Calculated properties

GGA-PBEsol run on rhombohedral ZnNi (space group R-3m), C2/m starting geometry (remark: doubtful: it includes the strain energy of another functional's geometry) finished: energy relative to the CsCl-type phase = 106.5 meV per atom
PET-OMat-S (machine-learned potential) run on fct PtCo finished: energy relative to the CsCl-type phase = -165.1 meV per atom
DFT-LDA run on cubic TlI (thallium iodide) (space group F-43m) finished: energy relative to the CsCl-type phase = 191.2 meV per atom
PET-MAD-S 1.6 (machine-learned potential) run on GaBi (space group R-3m) finished: energy relative to the CsCl-type phase = 23.72 meV per atom
LDA (VWN) run on L10 FePt (space group P4/mmm) (remark: doubtful: it includes the strain energy of another functional's geometry) finished: energy relative to the CsCl-type phase = -217.1 meV per atom
SCAN run on NiFe (space group R-3m) (remark: doubtful: it includes the strain energy of another functional's geometry) finished: energy relative to the CsCl-type phase = -20.47 meV per atom
DFT-LDA run on CuZr (space group Cm) (remark: doubtful: it includes the strain energy of another functional's geometry) finished: energy relative to the CsCl-type phase = -38.30 meV per atom
GGA-PBEsol run on rhombohedral TiNi (space group R-3m) (remark: doubtful: it includes the strain energy of another functional's geometry) finished: energy relative to the CsCl-type phase = 257.6 meV per atom